First-principles data

4H-carborundum, C-on-Si antisite defect adjacent to a N-for-C substitution, 4H polytype, charge 0, spin 1/2, on the hexagonal site of C and the quasi-cubic site of Si, about Cs symmetry, nucleus: C with 3 C at 1.57 Å, part of the defect and with the most spin / HSE / ¹³C hyperfine tensor eigenvalue with the smallest absolute value: 46.8 MHz / principal ¹³C hyperfine coupling constant of intermediate magnitude: 46.8 MHz / largest-magnitude principal component of the carbon-13 HFC tensor: 233 MHz / core spin-polarisation contribution to the ¹³C Fermi contact term: -75.4 MHz